compound & system & functional & average number of bonds anchoring the adsorbate to the surface [per molecule] & mean bonding distance between oxygen in the molecule and tantalum in the surface [Å] \\
\hline
pristine Ta(110) & ordered monolayer of C6H6O (R-OH → RO* + ½ H2, R = phenyl), coverage 5.21 molecules nm⁻², 2 per surface cell & rev-vdW-DF2 & 3 & 2.26 \\